Formula & Symmetry & Case & Theory & Remark & Result \\
\hline
(0001) surface of ruthenium with every fcc hollow occupied by one hydrogen atom & - & O atom (in HO4Ru; bonded to Ru, and to 3 Ru of the surface) of reacted RuO4 (turned into HO4Ru (with H from the slab, on Ru)), coverage = 0.99/nm2 & RPBE ΔSCF on r2SCAN+rVV10 geometries & not checked against measurements; other products may be lower & core-level O 1s binding-energy shift (relative to O bonded to Ru in gaseous RuO4, after adding the adsorbate-free surface's work function) -3.48 eV \\
Si & - & substitutional arsenic atom paired with oxygen in an interstitial position (As_Si–O_i), charge +1, Cs symmetry, local vibrational mode: the 2nd highest of 2, mostly of atoms other than the defect's O & DFT (r2SCAN) & - & isotope shift of the harmonic wavenumber (¹⁸O in place of ¹⁶O at the defect's O) -1.5 cm-1 \\
the gas-phase reaction MoO2Br2 + Si(OH)(CH3)(OSiH3)2 → MoO(OSi(CH3)(OSiH3)2)(OH)Br2 & - & second reactant: a molecular model of a silanol beside a methyl; surface modeled: a low-k organosilicate & transition-state theory with Eckart tunneling on r2SCAN-D4//ωB97X-D3(BJ) & not checked against measurements & log10 of the rate constant in cm³ molecule⁻¹ s⁻¹ (100 °C, high-pressure limit) -23.9; log10 of the rate constant in cm³ molecule⁻¹ s⁻¹ (200 °C, high-pressure limit) -22.6; log10 of the rate constant in cm³ molecule⁻¹ s⁻¹ (300 °C, high-pressure limit) -21.8; log10 of the rate constant in cm³ molecule⁻¹ s⁻¹ (400 °C, high-pressure limit) -21.1 \\
Si-Si cleavage reaction between F⁻(aq) and the SiH2(OH)-SiH(SiH3)2 cluster model of silicon & - & 3 extra explicit H2O, [etchant] = 1 M, associative pathway & ωB97M-V/SMD//B3LYP-D4 & this method missed its lab check & gas-phase electronic part of the Gibbs energy barrier at 25 °C -109.1 kJ/mol; continuum solvation part of the Gibbs energy barrier at 25 °C 72.0 kJ/mol; zero-point part of the Gibbs energy barrier at 25 °C 13.5 kJ/mol; thermal enthalpy part of the Gibbs energy barrier at 25 °C -3.5 kJ/mol; entropic (-TΔS) part of the Gibbs energy barrier at 25 °C 62.9 kJ/mol \\
clean Si(001)-2×1 & - & reaction Si2H6(g) → Si2H5* + H* (dissociative adsorption) at neighbouring atoms of two dimers in one row (bare Ge and bare Ge), 2.36 nm² cell & HSE06-D3(BJ)//r2SCAN+rVV10 & not checked against measurements & adsorption energy before reaction (negative if bound) -0.81 eV \\
gaseous CuCp(C2Me2) & - & name: (2-butyne)(cyclopentadienyl)copper & binary-encounter-Bethe (BEB) theory on Hartree-Fock orbitals with an ωB97M-V threshold & not checked against measurements; Hartree-Fock's electronic state may differ from DFT's & total electron-impact ionization cross section at 50 eV 20.3 Å²; total electron-impact ionization cross section at 70 eV 22.1 Å²; total electron-impact ionization cross section at 100 eV 22.1 Å²; total electron-impact ionization cross section at 200 eV 18.5 Å²; total electron-impact ionization cross section at 500 eV 11.6 Å²; total electron-impact ionization cross section at 1000 eV 7.20 Å² \\
the gas-phase dissociation TaF(NH2)⁻ → Ta(NH2)⁻ + F & - & - & ωB97M-V//ωB97X-D3(BJ) & not checked against measurements; a ground state's spin is unsure & dissociation energy at 0 K 7.09 eV \\
c-BN & - & substitutional carbon impurity at the boron site paired with a boron vacancy defect (C_B–Vac_B), charge-state-specific ground-state geometry & hybrid DFT (HSE06) & not checked against measurements & lowest principal value of the elastic dipole (positive if it expands the crystal) (charge 0) -4.6 eV; middle principal value of the elastic dipole (positive if it expands the crystal) (charge 0) -3.9 eV; highest principal value of the elastic dipole (positive if it expands the crystal) (charge 0) 6.4 eV \\
(101) surface of α-cristobalite SiO2 with a single-silanol density of 4.9 nm⁻² & - & C atom (in C9H24HfN3; bonded to 3 H and C; one of 3 alike) of the adsorbed product of the step O-H* + Hf(NEtMe)4 → O-Hf(NEtMe)3* + HNEtMe, coverage = 0.61/nm2 & r2SCAN ΔSCF on r2SCAN+rVV10 geometries & its lab check passed, but had no case like this; the product may have lower forms & core-level C 1s binding energy (from the vacuum level of the adsorbate-free surface, calibrated to one measured line) 289.91 eV \\
adsorbate-free amorphous Al2O3 & - & reaction Al(acac)* + Hacac(g) → Al(acac)2* + H* (on O) at a top Al atom (originally bonded to 3 O), 1.11 nm² supercell & rev-vdW-DF2//r2SCAN+rVV10 & not checked against measurements; a state may be metastable; one patch of a glass that a learned potential made & reaction energy of the ligand's uptake -1.64 eV \\
gaseous SnOBr2 & - & name: dibromooxotin & binary-encounter-Bethe (BEB) theory on Hartree-Fock orbitals with an ωB97M-V threshold & not checked against measurements & total electron-impact ionization cross section at 70 eV 12.1 Å²; total electron-impact ionization cross section at 100 eV 11.6 Å²; total electron-impact ionization cross section at 200 eV 8.94 Å²; total electron-impact ionization cross section at 500 eV 5.13 Å²; total electron-impact ionization cross section at 1000 eV 3.08 Å² \\
amorphous multicomponent oxide with In, Ga and Zn cations in a mole ratio of 2:2:1 & - & O atom (bonded to 2 In, 1 Ga and 1 Zn; 3.23 Å from the defect) at interstitial H (charge -1; as a hydroxyl; nearest metals Ga at 2.3 Å, In at 2.6 Å, In at 2.7 Å, Ga at 2.7 Å and In at 2.9 Å) & DFT (r2SCAN) & not checked against measurements; a learned potential made the glass; the structure isn't a minimum in HSE06; metals trap two of the electrons, and in HSE06 such forms are almost never as stable as charge +1; without the cell's charged background, about 0.2 eV higher per unit of positive charge; with the core hole its sign may differ & initial-state O 1s binding-energy shift (relative to its element's mean in the defect-free film) -0.43 eV; initial-state O 1s binding-energy shift (relative to the same atom without the defect) -0.20 eV \\
F on O's site in amorphous Ga-Zn oxide (Ga:Zn = 2:1) & - & charge -1, as a fluoride ion, with two electrons trapped near it, with F bonded to Ga at 1.81 Å & DFT (r2SCAN) & a learned potential made the glass; the ion has left its site, so it's more like an interstitial near a neutral vacancy & highest harmonic wavenumber of the defect's atoms, with the host held 500 cm-1; Bader charge of that F -0.77 e \\
CuAl & C2/m, No. 12 & off-center substitutional Cl at the Cu site, the 4i Cu position whose shortest interatomic distance is 2.38 Å, to Al, lattice parameter β = 125° & RPBE & not checked against measurements; a host atom left its site as it relaxed & formation energy relative to that of Cl's most stable site (extreme Cu-rich limit, where a native defect costs no energy) 0.14 eV; formation energy relative to that of Cl's most stable site (extreme Al-rich limit, where a native defect costs no energy) 0.00 eV; formation energy relative to that of Cl's most stable site (chemical potentials midway between their two extremes) 0.00 eV \\
amorphous Si3N4, surface groups: 4.3 NH2/nm² + 4.3 NH/nm² & - & bis(acetylacetonato)dioxomolybdenum adsorbed on a full inhibitor layer of acetic acid (bound by AcOH + NH2* → C2H3O2* + NH3; 4.3 per nm²), less one molecule per cell,, in-plane cell area 1.16 nm², pressure of the gas 10 Pa & transition-state theory on r2SCAN+rVV10 & not checked against measurements; crowded by its periodic images; one patch of a glass that a learned potential made; the slab has a lower form; with estimated vibrations & log10 of the equilibrium fractional coverage by the intact molecule, ignoring reactions (250 °C) -5.4 \\
Ti & P63/mmc, No. 194 & hydrogen interstitial migration, without tunneling correction, along the fastest diffusion direction, weak anisotropy, p(H2) = 1 bar, dilute-solution approximation, compound formation ignored & PBEsol + harmonic transition-state theory on rescaled r2SCAN geometries and vibrations & the same calculation in r2SCAN missed its lab check on activation energies; beyond the dilute limit, so only a formal value & log10 of the permeability in atoms/(m s) (100 °C) 19.4; log10 of the permeability in atoms/(m s) (400 °C) 19.4; log10 of the permeability in atoms/(m s) (800 °C) 19.4 \\
oxygen interstitial (O_i) in amorphous Ga2O3 & - & peroxide configuration when the defect charge is 0, one O coordinated to Ga at 1.88 and 2.15 Å, the other to Ga at 1.98 and 2.08 Å, Fermi energy at the conduction band edge, relative to ½O2 & DD-PBE0 & a learned potential made the glass; not checked against measurements, and a related check on crystals missed; a single hole may be bound too weakly; one site in one model & formation energy (charge -1) -1.02 eV \\
GeH2(OH)–TeGeH3 + H3O⁺(aq) (Ge–Te acid hydrolysis, GeTe cluster model) & - & 3 more waters included explicitly, 1 mol dm⁻³ etchant, proceeds directly with no adduct & ωB97M-V/SMD//B3LYP-D4 & this method missed its lab check; the change with temperature is unreliable; probably too high, as the hydronium must stay beside the bond & Gibbs energy barrier at 80 °C (largest rise from the reactants or any minimum reached first) 118.0 kJ/mol; log10 of the Eyring rate per bond in s⁻¹ (80 °C, 1 mol/L of etchant) -4.6; Gibbs energy barrier at 160 °C (largest rise from the reactants or any minimum reached first) 134.7 kJ/mol; log10 of the Eyring rate per bond in s⁻¹ (160 °C, 1 mol/L of etchant) -3.3 \\
W in place of one Ir atom in the top plane of the Ir(111) surface & - & - & r2SCAN+rVV10 on rescaled rev-vdW-DF2 geometries & the same calculation in rev-vdW-DF2 missed its lab check on pure metals & substitution energy (W taken from solid W, Ir returned to solid Ir) -0.79 eV; segregation energy (from the like site 4.4 Å deep, negative if this site is favored) 0.50 eV \\
Cu2O & Pn-3m & Zn on Cu's site, charge +1 & DFT (r2SCAN) & - & Bader charge of O (mean over 2 atoms 1.9 Å from the defect's centre) -1.12 e; Bader charge of Cu (one atom 2.9 Å from the defect's centre) 0.55 e; Bader charge of Cu (mean over 9 atoms 3.0 Å from the defect's centre) 0.55 e; Bader charge of Cu (mean over 2 atoms 3.1 Å from the defect's centre) 0.56 e; Bader charge of O (one atom 3.5 Å from the defect's centre) -1.10 e \\
molybdenite (MoS2) & P63/mmc, No. 194 & boron in an interstitial position (B_i) & r2SCAN+rVV10 & this charge state isn't settled & distance from the B atom to its nearest neighbour, S (charge -3) 1.74 Å \\
rhombohedral LaAlO3 & R-3c & N on O's site next to a vacancy of La, charge +2, C1 symmetry, local vibrational mode: the highest of 3 found about its light atoms & DFT (r2SCAN) & the structure may be metastable in r2SCAN; further local modes may be missing & share of the mode's kinetic energy (on the defect's N) 0.56; share of the mode's kinetic energy (on an O 1.28 Å from the defect's N) 0.25; share of the mode's kinetic energy (on an O 1.29 Å from the defect's N) 0.18; angle of the motion from the c axis (for the defect's N) 77 degrees \\
[Zr(C2O4)(H2O)6]2+ in water & - & dodecahedral, singlet, ligand bound by 2 carboxyl O; ligand, in any protonation state: oxalate & ωB97M-V/SMD//B3LYP-D4 with no outer waters & - & HOMO energy -10.387 eV; LUMO energy (may be a diffuse state) 0.025 eV; continuum solvation energy -1147.2 kJ/mol; dipole moment (about the center of mass) 30.81 D \\
a-Ta2O5 (4.7 OH/nm²) & - & reaction O-H* + Ru(chd)(CO)3 → O-Ru(CO)3(chd·H)* (Ru(chd)(CO)3 = tricarbonyl(1,3-cyclohexadiene)ruthenium), surface cell area 1.27 nm² & r2SCAN+rVV10 & this method missed its lab check on barriers; one patch of a glass that a learned potential made; the slab has a lower form & activation barrier (from the adsorbed state) 1.35 eV; transition-state energy (relative to the separated reactants) 0.25 eV \\
clean monoclinic HfO2(-111) surface & - & one impact of a neutral 25 eV Cl atom, θ = 0° from the surface normal, impact parameter b = 0.80 Å (O, depth 1.2 Å) and 1.59 Å (Hf, depth 1.2 Å), T_slab = 0 K, depth = 0 at the topmost host atom, negative above & r2SCAN molecular dynamics & one trajectory, not a mean & kinetic energy of the projectile (at 0.8 fs) 25.16 eV; kinetic energy of the projectile (at 6.1 fs) 25.34 eV; kinetic energy of the projectile (at 11.5 fs) 25.55 eV; kinetic energy of the projectile (at 16.8 fs) 25.09 eV; kinetic energy of the projectile (at 22.3 fs) 21.94 eV; kinetic energy of the projectile (at 28.8 fs) 11.09 eV \\
MgO & - & substitutional gold impurity at the magnesium site (Au_Mg), charge-state-specific ground-state geometry & DD-r2SCAN & the spin is unsure; not checked against measurements & transition level above valence band (+1/0) 3.52 eV; pressure coefficient of the transition level's height above the valence band (+1/0) 18 meV/GPa; pressure coefficient of the transition level's depth below the conduction band (+1/0) 47 meV/GPa \\
interstitial molecular N2 in amorphous indium gallium oxide (In:Ga = 1:1) & - & relative to N2 gas with EF at the conduction band minimum, for a void-adjacent site whose q = 0 configuration is molecular N2 with neither N metal-bound & DD-PBE0 & a learned potential made the glass; not checked against measurements; without dispersion; one site in one model & formation energy (charge 0) 0.97 eV \\
vacancy-compensated Sr-doped Pca2₁ ZrO2, Sr on 3.12% of cation sites and vacancies on 1.56% of O sites & - & (001) film, -3% biaxial strain, one Zr31SrO63 SQS, lowest-barrier unconstrained switching path found, 32 f.u. & r2SCAN+rVV10 & - & volume per cation site (at the transition state) 32.89 Å³; computed band gap (at the transition state) 4.12 eV \\
bare amorphous InGaZnO4 substrate & - & Si atom (in Cl5Si2; bonded to 2 Cl and Si, and to O of the surface) of reacted Si2Cl6 (split into Cl5Si2 (on O and Zn) and Cl (on Ga)), coverage = 0.86/nm2 & PBEsol ΔSCF on r2SCAN+rVV10 geometries & not checked against measurements; one small patch, and a learned potential made the glass; other products may be lower & core-level Si 2p3/2 binding-energy shift (relative to Si bonded to 3 Cl and Si in gaseous Si2Cl6) -1.00 eV \\
the reaction Mo((CH3)3CN)2(N(CH3)2)(NH3)* → Mo((CH3)3CN)2(N(CH3)2)(NH2)* + H* on Mo/N-terminated β-Mo2N(001) & - & - & harmonic transition-state theory on optB88-vdW//rev-vdW-DF2 & the same calculation in rev-vdW-DF2 missed its lab check on barriers; the program warned about an electronic state; only an estimate, as no saddle converged & log10 of the forward rate constant in s⁻¹ (200 °C) 7.5; log10 of the forward rate constant in s⁻¹ (300 °C) 8.3; log10 of the forward rate constant in s⁻¹ (400 °C) 8.9; log10 of the backward rate constant in s⁻¹ (300 °C, per site at unit coverages) -4.6 \\
the gas-phase ion-pair formation e⁻ + MoCl4(NEtMe) → MoCl3(NEtMe)⁺ + Cl⁻ + e⁻ & - & - & B2GP-PLYP-D3(BJ)//ωB97X-D3(BJ) & not checked against measurements; spin-contaminated & thermochemical threshold energy at 0 K 6.39 eV \\
gas-phase dissociation InCl3(py) → InCl3 + pyridine & - & py: pyridine & r2SCAN-D4//ωB97X-D3(BJ) & not checked against measurements & bond dissociation energy at 0 K 1.43 eV \\